First-principles data

Formula  Symmetry  Case  Theory  Remark  Zero-phonon line for hole capture in charge state +1 [eV]  Relaxation energy E_rel (hole capture, initial charge +1) [eV]  ⟨ħω⟩ (h⁺ capture, initial q = +1) [meV]  Huang–Rhys factor S (lower bound, hole capture, q = +1)  Classical nonradiative hole-trapping barrier (defect charge +1 before capture) [eV]  Eem (radiative h⁺ capture, initial charge +1) [eV]
InAl3As4  P-43m  point defect Ta_i, atomically ordered alloy  DD-RSH-CAM  a lower state may be missing; this method missed its lab check on levels  1.19  0.16  33  5.0  1.66  1.03